GaI₂ [C2], (1 0 0) slab, 16.5 Å thick / r2SCAN+rVV10 / surface energy: 0.1 J/m²